| compound | symmetry | functional | result |
|---|---|---|---|
| TiTa2Re2 intermetallic | I4/mmm | PBEsol | shear modulus 122 GPa; modulus of elasticity 317 GPa |
| Na4Bi3 | Immm | r²SCAN | reflectance difference between polarizations at 633 nm 73 points |
| In5SnO8 (indium tin oxide) | F-43m | r2SCAN+rVV10 | atomic volume 14.4 Å³ per atom |
| GeInO6Ta | P4_2nm | DD-r2SCANH with spin-orbit coupling | calculated VBM–CBM gap 5.17 eV |